We ran GGA-PBEsol on BaCaAu2AsP [C2/m] and found that its incompressibility is 68 GPa.
When HfMo2PtS8 [C2/m] is calculated with GGA-PBEsol, the incompressibility is 49 GPa.
When Zr4N3 [I4/mmm] is calculated with PET-MAD-S 1.6 (machine-learned potential), the incompressibility is 190 GPa.
When NiNbP2 [P63/mmc] is calculated with SevenNet-l3i5 (machine-learned potential), the incompressibility is 214 GPa.
We ran PET-OMAD-S (machine-learned potential) on Sr2Ge [Fm-3m] and found that its incompressibility is 24 GPa.
When Cd2HgSTe2 [P3m1] is calculated with PET-OMat-S (machine-learned potential), the incompressibility is 38 GPa.
We ran SevenNet-0 (machine-learned potential) on ordered Ta1.5Nb1.5Pt [R32] and found that its incompressibility is 201 GPa.
When HfSn2S4Se2 [Cm] is calculated with PET-OMAD-S+D3(BJ) (machine-learned potential), the incompressibility is 43 GPa.
When Y2GeO5 [Cmc21] is calculated with MACE-MPA-0 (machine-learned potential), the incompressibility is 77 GPa.
When CaZrGa [P4/nmm] is calculated with PET-MAD-S 1.6 (machine-learned potential), the incompressibility is 52 GPa.
We ran MACE-MPA-0 (machine-learned potential) on IrCu [Pm-3m] and found that its incompressibility is 230 GPa.
We ran PET-OMAD-S (machine-learned potential) on In2Al3Sb4As [R3m] and found that its incompressibility is 49 GPa.
We ran PET-OMAD-S (machine-learned potential) on TaCu2Al [P4/mmm] and found that its incompressibility is 150 GPa.
When Pb3CdTe4 [Cmmm] is calculated with PET-MAD-S 1.6 (machine-learned potential), the incompressibility is 40 GPa.
We ran MACE-MPA-0 (machine-learned potential) on RuAgZn2 [P4/mmm] and found that its incompressibility is 139 GPa.
We ran PET-OMAD-S (machine-learned potential) on TiRuAl2 [P4/mmm] and found that its incompressibility is 132 GPa.